First-principles data

- GaMn2Mo (110) [Fm-3m, #225], 8.2 Å slab: r2SCAN (remark: doubtful) DOS within ~0.2 eV of E_F 0.556 states/eV per atom, spin polarization P close to the Fermi level 10.64 %, largest atomic spin magnetic moment 3.884 μB
- MgPt5Pd2 [I4/mmm], (100) surface, 7.8 Å film: HSE06 (remark: doubtful: the k-mesh, or the interpolation on it, may be too coarse) DOS within ~0.2 eV of E_F 0.526 states/eV per atom